## Si, nanosheet
DFT (PBE) results
remark: doubtful
workfunction: 4.6 eV

## InBi in P4/nmm, (100) surface, 14.9 Å film
DFT-LDA results
D(E) averaged from about 0.2 eV below to about 0.2 eV above E$_{F}$: 0.446 states/eV per atom

## rhombohedral IrPt in R$\bar{3}$m
DFT (PBEsol) results
D(E) averaged from about 0.4 eV below to about 0.4 eV above E$_{F}$: 1.296 states/eV per atom

## trigonal As$_{2}$CdO$_{6}$ (11$\bar{2}$0) in P$\bar{3}$1m, t$_{film}$ = 9.8 Å
AM05 results
conduction band minimum below the vacuum level: 6.0 eV